First-principles data

We ran r²SCAN on YRh<sub>2</sub>Pd<sub>3</sub> [Cmmm, orthorhombic] and found that its avg. Bader charge (Y) is 1.89 e, its avg. Bader charge (Rh) is -0.31 e and its avg. Bader charge (Pd) is -0.42 e.
When Y<sub>8</sub>SiBi<sub>5</sub> [I-4, tetragonal] is calculated with r2SCAN+rVV10, the J<sub>s</sub> is 0.14 T and the spin polarization of the density of states at the Fermi level is 50 %.
When Rb2Y2US6 [C2/m, monoclinic] is calculated with HSE, the theoretical E<sub>g</sub>^dir is 2.85 eV.
When Cs<sub>2</sub>SbHCl<sub>6</sub> [Cm, monoclinic] is calculated with r2SCAN+rVV10, the number of 5p electrons per cesium atom in filled states is 6.0, the Cs 5p-band center vs. VBM (occupied states) is -7.13 eV, the number of 5s electrons per antimony atom in filled states is 1.9, the Sb 5s-band center vs. VBM (occupied states) is -7.23 eV, the number of 5p electrons per antimony atom in filled states is 2.0 and the number of 1s electrons per hydrogen atom in filled states is 0.5.
When Sr2Rh2Ga [C2/c] is calculated with r²SCAN (remark: metallic, and in good metals electrons carry most of the heat), the B/G is 2.46, the longitudinal wave velocity is 4.00 km s⁻¹, the S-wave velocity V<sub>S</sub> is 2.05 km s⁻¹, the average sound speed v<sub>avg</sub> is 2.30 km s⁻¹, the Debye temperature θ<sub>D</sub> is 241 K and the minimum phonon thermal conductivity is 0.56 W/(m·K).
When Y<sub>2</sub>Ga<sub>3</sub>Sn<sub>3</sub> [Pmmm, orthorhombic] is calculated with r²SCAN, the shortest Ga–Sn bond length is 3.05 Å, the first-neighbor distance r(Ga–Ga) is 3.09 Å, the first-neighbor distance r(Sn–Sn) is 3.10 Å and the shortest Y–Ga bond length is 3.10 Å.
We ran r²SCAN on Sc<sub>2</sub>MgAu<sub>6</sub> [C2/m, monoclinic] and found that its imaginary part of the dielectric constant due to interband transitions at 0.5 eV is 71, its imaginary part of the dielectric constant due to interband transitions at 0.75 eV is 37, its imaginary part of the dielectric constant due to interband transitions at 1 eV is 23, its imaginary part of the dielectric constant due to interband transitions at 1.25 eV is 18, its imaginary part of the dielectric constant due to interband transitions at 1.5 eV is 14 and its imaginary part of the dielectric constant due to interband transitions at 2 eV is 15.
We ran r2SCAN+U on NiMnO(BO<sub>3</sub>) [Pc, monoclinic] and found that its m<sub>e</sub>* (20° from [101]) is 3.4 m_0 and its m<sub>e</sub>* (32° from [10−1]) is 13 m_0.
We ran r2SCAN+rVV10 shifted to the HSE06 gap on KPbPtBr<sub>6</sub> [P1, triclinic] and found that its RI (long-wavelength limit) is 2.27, its electronic part of the relative permittivity (ε<sub>el</sub>) is 5.15, its optical constant n at 589 nm is 2.46, its optical birefringence (λ → ∞) is 0.099, its 589 nm birefringence is 0.169 and its lowest photon energy with direct absorption coefficient α<sub>dir</sub> ≥ 1 μm⁻¹ is 1.69 eV.
We ran r²SCAN on Pd<sub>6</sub>Ge<sub>2</sub>Sb [P-62m, hexagonal] and found that its bulk modulus B<sub>0</sub> is 148 GPa.
When Ba<sub>2</sub>CaZn<sub>3</sub>Ge<sub>4</sub> [P-4m2, tetragonal] is calculated with r²SCAN, the Re(ε) at 633 nm is 3.9 and the ε″(633 nm) is 19.
We ran r²SCAN on Sc<sub>8</sub>MgNi<sub>2</sub> [C2/m, monoclinic] and found that its highest spin moment in any atom-centred sphere is 0.43 μ_B.
We ran r²SCAN on K<sub>3</sub>TeF<sub>7</sub> [Cm, monoclinic] and found that its m<sub>h</sub>* along b is 5.4 m_0, its m* of holes at 2° from the a-axis is 7.3 m_0 and its m<sub>h</sub>* (2° from c*) is 20 m_0.
When Ba2Au6ZnSi [Fm-3m] is calculated with r²SCAN, the enthalpy of formation is -0.51 eV atom⁻¹.
We ran r²SCAN on Sr2Zn3SnGe4 [P-4m2] and found that its unscreened intraband plasma energy is 5.48 eV, its minimum Drude plasma frequency over polarization directions is 0.66 eV, its lowest plasmon frequency is 13.16 eV, its α<sub>s</sub> (opaque sample) is 40 %, its visible transmittance T<sub>vis</sub> at a film thickness of 10 nm is 20 % and its width of the photon-energy range with hyperbolic dispersion is 0.70 eV.
When Cu<sub>3</sub>ZnTe<sub>4</sub> [P-43m, cubic] is calculated with r²SCAN, the Cu 3d contribution to N(E<sub>F</sub>) in states per eV per Cu atom is 0.32, the Zn 3d contribution to N(E<sub>F</sub>) in states per eV per Zn atom is 0.019, the Te 5s contribution to N(E<sub>F</sub>) in states per eV per Te atom is 0.008 and the Te 5p contribution to N(E<sub>F</sub>) in states per eV per Te atom is 0.79.